1. the reaction Ru(Me-amd)2(CO)2* + H* → Ru(Me-amd)(CO)2* + HMe-amd* on Ru/Si-terminated CsCl-type RuSi(110), HMe-amd: N,N'-dimethylacetamidine, Me-amd: N,N'-dimethylacetamidinate: harmonic transition-state theory on r2SCAN+rVV10//rev-vdW-DF2 (remark: the same calculation in rev-vdW-DF2 missed its lab check on barriers; the saddle is only one stage's, and another may be higher; the barrier may be far too high, as the path may not begin at the reactant's lowest pose; DFT didn't follow the whole path) log10(kf/s⁻¹) at 200 °C, per site at unit coverages 6.4
2. dissociation of adsorbed cyclo[CH2CH2CH2CH2CH2CH2CH2CH2] into cyclo[CH2CH2CH2CH2CH2CH2CH2CH]* and H* on Rh(100): harmonic transition-state theory on RPBE//rev-vdW-DF2 (remark: the reactant is unbound in this method, so this means little) log10(k1/s⁻¹), forward step, T = 200 °C 6.7, log10(k1/s⁻¹), forward step, T = 300 °C 7.8, log10(k1/s⁻¹), forward step, T = 400 °C 8.6
3. reaction Ni(EtCp)2* + O* → Ni(EtCp)* + cyclo[C(CH2CH3)(O)CHCHCHCH]* on Ni(111): harmonic transition-state theory on RPBE//rev-vdW-DF2 (remark: the path may rise further; only an estimate, as no saddle converged) log10(kf/s⁻¹) at 200 °C, per site at unit coverages 2.0, log10(kf/s⁻¹) at 300 °C, per site at unit coverages 3.7, log10(kf/s⁻¹) at 400 °C, per site at unit coverages 4.9, log10 of the reverse rate coefficient in s⁻¹ per surface site at 300 °C, for unit coverages of the reacting species 1.1
4. MoOCl4(ads) → MoOCl3(ads) + Cl(ads) on tetragonal MoSi2(112) (Si termination, Si precoverage 16.9 nm⁻²), A = 1.24 nm²: harmonic transition-state theory on rev-vdW-DF2 (remark: this method missed its lab check on clean surfaces' barriers; the surface itself rearranges; the layer rearranges into a lower form than its reference; the layer has a lower arrangement that the search missed; the barrier may be too high, as the path starts above the reactants' lowest state; the saddle has no imaginary mode on a rigid slab; counts from the reactant's rearranged layer; the saddle is mainly another motion than the bond's breaking; may be too fast, as any rise to the separated fragments isn't counted) log10(k1/s⁻¹), forward step, T = 200 °C 8.5, log10(k1/s⁻¹), forward step, T = 300 °C 9.4, log10(k1/s⁻¹), forward step, T = 400 °C 10.0